Computed values

Calculations on cubic Er1 Mn7 O12 (space group Im3̄) with r2SCAN+U (remark: 4f moments left out) yield a net magnetization of 1.40 Bohr magnetons per atom.
Calculations on orthorhombic Cl7 Fe2 K2 (space group Imma) with r2SCAN+U+rVV10 (remark: the magnetic order is undecided) yield a net magnetization of 0.09 Bohr magnetons per atom.
Calculations on orthorhombic Hg2 Po1 Te1 (space group Cmmm) with r2SCAN+rVV10 yield a net magnetization of 0.00 Bohr magnetons per atom.
Calculations on cubic Al2 B7 Co20 Mn1 (space group Fm3̄m) with r2SCAN yield a net magnetization of 0.91 Bohr magnetons per atom.
With r2SCAN+rVV10, we obtain for Y2RuO7 (space group P21) a net magnetization of 0.00 Bohr magnetons per atom.
Calculations on Fe2TiO5 (space group Pm) with r2SCAN+U yield a net magnetization of 0.00 Bohr magnetons per atom.
Calculations on trigonal As2 F4 Hf1 Nd2 Ni1 (space group P3m1) with HSE06 (remark: 4f moments left out) yield a net magnetization of 0.00 Bohr magnetons per atom.
Calculations on Cu2TeS (space group P-4m2) with r2SCAN+rVV10 yield a net magnetization of 0.00 Bohr magnetons per atom.
With r2SCAN, we obtain for orthorhombic Fe4 Si5 V2 (space group Ibam) (remark: the magnetic order is undecided) a net magnetization of 0.32 Bohr magnetons per atom.
Calculations on MgCo2MnO4 (space group Pm) with r2SCAN+U yield a net magnetization of 0.12 Bohr magnetons per atom.
With r2SCAN, we obtain for Mg4Co4MnAl4Ge3O24 (space group R-3) a net magnetization of 0.00 Bohr magnetons per atom.
Calculations on tetragonal Co1 Ir2 Rh1 (space group P4/mmm) with r2SCAN yield a net magnetization of 0.52 Bohr magnetons per atom.
Calculations on monoclinic Bi1 Ir1 O3 (space group Cc) with r2SCAN+rVV10 yield a net magnetization of 0.00 Bohr magnetons per atom.
Calculations on GaSnSbSe5 (space group P3m1) with r2SCAN+rVV10 yield a net magnetization of 0.00 Bohr magnetons per atom.
With r2SCAN, we obtain for tetragonal Cr5 Si3 (space group I4/mcm) a net magnetization of 0.00 Bohr magnetons per atom.
Calculations on GeS3 (space group C2) with r2SCAN+rVV10 yield a net magnetization of 0.00 Bohr magnetons per atom.
With r2SCAN, we obtain for trigonal Cs2 Hg1 Pt1 (space group P3̄m1) a net magnetization of 0.00 Bohr magnetons per atom.
With r2SCAN, we obtain for BaTi4Cu2 (space group P4/nmm) (remark: the magnetic order is undecided) a net magnetization of 0.04 Bohr magnetons per atom.
Calculations on monoclinic In1 N5 Si1 Zr2 (space group P2/c) with r2SCAN yield a net magnetization of 0.00 Bohr magnetons per atom.
With r2SCAN, we obtain for Sc6Ir16Si7 (space group Fm-3m) a net magnetization of 0.00 Bohr magnetons per atom.
Calculations on tetragonal B4 C2 Hf1 (space group I4/mmm) with r2SCAN yield a net magnetization of 0.00 Bohr magnetons per atom.
Calculations on monoclinic Cu2 Ir1 O4 (space group P2₁) with r2SCAN yield a net magnetization of 0.00 Bohr magnetons per atom.
Calculations on NiHfS3 (space group Cmcm) with r2SCAN+rVV10 yield a net magnetization of 0.00 Bohr magnetons per atom.
With r2SCAN, we obtain for cubic As4 Ba2 La2 Ni1 (space group Fd3̄m) a net magnetization of 0.00 Bohr magnetons per atom.
With r2SCAN, we obtain for rhombohedral B12 Be1 N2 (space group R3̄m) a net magnetization of 0.00 Bohr magnetons per atom.
With r2SCAN+rVV10, we obtain for monoclinic S3 V1 (space group P2₁/m) a net magnetization of 0.00 Bohr magnetons per atom.
Calculations on tetragonal Co1 Pd3 S4 (space group P4₂/m) with PBEsol yield a net magnetization of 0.12 Bohr magnetons per atom.
Calculations on triclinic Ca1 Mn3 Sc5 (space group P1̄) with r2SCAN yield a net magnetization of 0.00 Bohr magnetons per atom.
With r2SCAN, we obtain for orthorhombic Au1 Ba1 Ga1 Se3 (space group Fdd2) a net magnetization of 0.00 Bohr magnetons per atom.
With HSEsol, we obtain for orthorhombic Cs1 Pa1 Se3 (space group Pnma) a net magnetization of 0.00 Bohr magnetons per atom.
Calculations on orthorhombic Cu3 S3 V1 (space group Imm2) with r2SCAN+rVV10 yield a net magnetization of 0.29 Bohr magnetons per atom.
With r2SCAN, we obtain for WMo3N6 (space group P6322) a net magnetization of 0.00 Bohr magnetons per atom.